| Formula | Symmetry | Functional | Result |
|---|---|---|---|
| FrTaSiS5 | P-1 | r²SCAN+rVV10 | mean Bader basin volume (Fr) 40.4 Å³; mean Bader basin volume (Ta) 12.1 Å³; mean Bader basin volume (Si) 5.6 Å³; mean Bader basin volume (S) 30.1 Å³ |
| Li2Fe3PtO8 | R-3m, No. 166 | r²SCAN+U | site moments (Fe) 3.90 μB; site moments (Pt) -0.08 μB |
| LaNiAs | P6_3/mmc, No. 194 | r²SCAN | states at the Fermi level 0.31 per eV per atom |
| NdTe3 | Cmcm | r²SCAN+rVV10 | colour CIELAB (L*) 72; colour CIELAB (a*) 17; colour CIELAB (b*) 16; colour CIELAB (C*) 23 |
| TaNbNi | Fddd, No. 70 | r²SCAN | computed band gap 0.00 eV |
| Y4Hf3O12 | P-1, No. 2 | r²SCAN | volume 13.0 Å³/atom |
| K2TaF8 | P-1, No. 2 | r²SCAN | net magnetic moment 0.09 μB/atom |
| SrLa2Zn3 | P4/mmm, No. 123 | r²SCAN | width of hyperbolic range 0.00 eV; mean interband ε2 from 800 to 2500 nm 39 |
| Co2HTeO6 | P1, No. 1 | r²SCAN+U | energy above hull 49 meV/atom; density 5.32 g/cm³; formation energy with spin-orbit coupling -1.179 eV/atom |
| Zr2NbAu | P4/mmm, No. 123 | r²SCAN | interband ε2 (0.5 eV) 75; interband ε2 (0.75 eV) 63; interband ε2 (1 eV) 40; interband ε2 (1.25 eV) 32; interband ε2 (1.5 eV) 24; interband ε2 (2 eV) 19 |
| Pb2InNpCl8 | P2/m | r²SCAN+rVV10 shifted to the HSE06 gap | refractive index at long wavelengths 1.93; electronic permittivity 3.72; refractive index at 589 nm 1.99; birefringence at long wavelengths 0.064; birefringence at 589 nm 0.073; Abbe number 20 |
| Mg2Hg2IO6 | C2/m, No. 12 | r²SCAN | formation energy -1.26 eV/atom |